First-principles data

formula & space group & system & theory & electron effective mass [m_e] \\
\hline
lithium calcium aluminum fluoride & P-31c, No. 163 & +1.5% equibiaxial strain in (0001), other strain components zero & DFT (PBEsol) & 0.58 \\